DFT results

PBEsol+SOC gives LaMg6In2 (space group P4/mmm) a density of states N(E) averaged over approximately EF ± 0.2 eV of 0.426 states/eV per atom.
AM05 predicts that CsCl-type InLa has a density of states N(E) averaged over approximately EF ± 0.2 eV of 0.573 states/eV per atom, a ⟨vF⟩ of 3.381 10⁵ m/s, a Drude plasma energy ħω_p averaged over directions of 3.091 eV and a direction-averaged ρλ of 31.05 10⁻¹⁶ Ω m².
LDA predicts that Al4CuIr3 (space group No. 123) has a density of states N(E) averaged over approximately EF ± 0.2 eV of 0.224 states/eV per atom.
WC gives CNV2W2 (space group No. 119) a density of states N(E) averaged over approximately EF ± 0.2 eV of 0.472 states/eV per atom.